According to DFT-PBE, Al substituting for Sn in SnSiGe2 in R3m (under +3% of biaxial strain in the (0001) plane ({111} on the underlying cubic axes), 1 in 7) (remark: doubtful) has a substitution energy of 0.2 eV.

At the PET-OMAD-S (machine-learned potential) level, Zn substituting for In (next to 3 As and 1 Sb) in InAlSbAs in P3m1 (1 in 9) shows a substitution energy of 0.1 eV.

According to DFT-PBE, Zn substituting for Al (site 3 of 3) in ordered Ga0.5Al1.5BN3 in Cm, monoclinic (1 in 9) (remark: doubtful: it includes the strain energy of another functional's geometry) has a substitution energy of 4.2 eV.

At the DFT-r2SCAN level, Hg substituting for Al in AlB2P3 in Cmc21 (1 in 12) (remark: doubtful: it includes the strain energy of another functional's geometry) shows a substitution energy of 2.7 eV.

At the DFT-PBEsol level, In substituting for Cd in Zn3CdSe4 in P-43m (1 in 4) (remark: doubtful: it includes the strain energy of another functional's geometry) shows a substitution energy of 1.0 eV.

According to DFT-PBE, Sb substituting for Mo in ordered Mo0.5W0.5S2 in P-6m2, hexagonal (1 in 4) (remark: doubtful: it includes the strain energy of another functional's geometry) has a substitution energy of 5.8 eV.

According to PBE+D3(BJ), Zn substituting for Ga (site 1 of 2) in ε-GaTe (1 in 16) has a substitution energy of 0.3 eV.

At the MACE-MPA-0 (machine-learned potential) level, C substituting for B in AlMn2B2 MAB phase in Cmmm, orthorhombic (1 in 10) shows a substitution energy of 1.7 eV.

According to PET-OMAD-S (machine-learned potential), Zr substituting for Ta in TiTaC2 in P4/mmm (1 in 8) has a substitution energy of -0.1 eV.

At the DFT-r2SCAN level, C substituting for N (site 4 of 4) in α-Si3N4 (1 in 16) (remark: doubtful) shows a substitution energy of 3.9 eV.

At the WC level, Sc substituting for Sr in SrCdF4 in R-3m (1 in 4) shows a substitution energy of 0.9 eV.

At the DFT-PBE level, Cu substituting for Zn (site 2 of 5) in Zn5CdO6 in P3m1, trigonal (1 in 15) (remark: doubtful) shows a substitution energy of 2.6 eV.

According to PET-OMat-S (machine-learned potential), Si substituting for Ga (site 3 of 3) in ordered In0.25Ga0.75P in R3m, rhombohedral (under +3% of biaxial strain in the (0001) plane ({111} on the underlying cubic axes), 1 in 12) has a substitution energy of 0.9 eV.

At the SevenNet-0 (machine-learned potential) level, Al substituting for Ga in chalcopyrite GaLiTe2 (1 in 10) shows a substitution energy of -0.4 eV.

At the DFT-PBEsol level, N substituting for O (site 4 of 4) in ordered Hf0.5Zr0.5O2 in Pc, monoclinic (1 in 16) shows a substitution energy of 5.5 eV.

According to DFT-r2SCAN, P substituting for Sb (site 1 of 5) in ordered Ga0.8Al0.2Sb in Cm, monoclinic (1 in 15) has a substitution energy of -0.3 eV.